| formula | symmetry | theory | result |
|---|---|---|---|
| Lu4Zr3O12 | P1 | r2SCAN | electron effective mass along a direction 14° from [100] 3.1 m_e; electron effective mass in a direction tilted 25 degrees from the perpendicular to the ab plane 5.1 m_e; electron effective mass at 34° from the b axis 6.2 m_e |
| C8H10FeN4O6S2 | P-1 | r2SCAN+rVV10 | pressure coefficient of the band gap dE_g/dP -21.3 meV/GPa; calculated slope of Eg versus the natural logarithm of volume 0.62 eV; calculated direct-gap volume deformation potential aV 0.57 eV; volume dependence of the magnetic moment, ∂ln m/∂ln V -0.01; K 29.0 GPa |
| LaRhAs2 | Cmcm | r2SCAN | imaginary part of the interband dielectric function at 0.5 eV 56; imaginary part of the interband dielectric function at 0.75 eV 30; imaginary part of the interband dielectric function at 1 eV 24; imaginary part of the interband dielectric function at 1.25 eV 16; imaginary part of the interband dielectric function at 1.5 eV 14; imaginary part of the interband dielectric function at 2 eV 16 |
| Ta3Nb2 | I4/mmm | r2SCAN | minimum tantalum–niobium bond distance d_min 2.86 angstrom |
| HfIr2Al3 | Pmc21 | r2SCAN | plasma energy 3.11 eV; root mean square (RMS) electron velocity on the Fermi surface 4.30 ×10⁵ m/s; ρλ 23.3 ×10⁻¹⁶ Ω m²; minimum plasma energy ħω_p 2.78 eV; ħω_p (max) 3.62 eV; resistivity × MFP along the best axis 17.4 ×10⁻¹⁶ Ω m² |
| HfSbSe4 | C2/m | r2SCAN+rVV10 | reflectance (λ = 450 nm) 29 %; reflectance (λ = 550 nm) 34 %; reflectance (λ = 633 nm) 34 %; reflectance (λ = 650 nm) 33 % |
| antimony | Imm2 | r2SCAN+rVV10 | distance between nearest antimony atoms 2.86 angstrom |
| NaInW2O8 | P2/c | r2SCAN | 11 component of the elastic stiffness tensor in Voigt notation 131 GPa; 12 component of the elastic stiffness tensor in Voigt notation 60.3 GPa; 13 component of the elastic stiffness tensor in Voigt notation 64.8 GPa; 22 component of the elastic stiffness tensor in Voigt notation 147 GPa; 23 component of the elastic stiffness tensor in Voigt notation 60.5 GPa; 33 component of the elastic stiffness tensor in Voigt notation 216 GPa |
| V2WRu5 | Pbam | r2SCAN | imaginary part of the interband dielectric function at 3 eV 37; imaginary part of the interband dielectric function at 5 eV 12 |
| Ni3Pt4Ga | I4/mmm | r2SCAN | unsigned on-site spin magnetic moment (Pt, w/ SOC) 0.23 μ_B; total ms (with SOC) 3.27 μB per formula unit |
| V3Ni4Pt | I4/mmm | r2SCAN | magnetic moment 0.00 μB per atom |
| MnPd5In4 | P4/mmm | r2SCAN | In 5p orbital occupancy per atom 2.1; centroid of the occupied In 5p PDOS (EF = 0) -3.89 eV |